Formula & Space group & System & Theory & Result \\
\hline
BaPdGa & - & (110) thin film, slab thickness of about 10 Å, surface indexed in the ordered cell & BEEF-vdW & DOS near E$_{F}$ (about ±0.2 eV) 0.668 states/eV per atom \\
Sr$_{2}$Pd$_{2}$Al & Fdd2 & (100) surface plane, 10.2 Å slab & r2SCAN & DOS near E$_{F}$ (about ±0.2 eV) 0.661 states/eV per atom \\
ScRh$_{2}$Si & I4/mmm & - & HSE06 & DOS near E$_{F}$ (about ±0.2 eV) 0.204 states/eV per atom; Fermi-surface average of v$_{F}$ 8.513 10⁵ m/s \\
K2IrO4 & C2/m & (001) surface, 17.4 Å film & LDA & DOS near E$_{F}$ (about ±0.2 eV) 0.687 states/eV per atom \\
AgSnMnTe3 & - & (001) film, about 9 Å thick (on the ordered crystal's own axes) & HSE06 & DOS near E$_{F}$ (about ±0.2 eV) 0.173 states/eV per atom; spin polarization near E$_{F}$ 97.44 %; largest single-site spin moment (m$_{max}$) 4.368 μ_B \\
Pt$_{2}$Ag & P$\bar{3}$m1 & - & HISS & DOS near E$_{F}$ (about ±0.2 eV) 0.612 states/eV per atom; Fermi-surface average of v$_{F}$ 7.170 10⁵ m/s \\
Zr4InC2S & P-6m2 & (11-20) surface, 5.0 Å film & r2SCAN & DOS near E$_{F}$ (about ±0.2 eV) 0.643 states/eV per atom \\
MgYPt2 & Fm-3m & - & r²SCAN-L & DOS near E$_{F}$ (about ±0.2 eV) 0.464 states/eV per atom; Fermi-surface average of v$_{F}$ 7.624 10⁵ m/s \\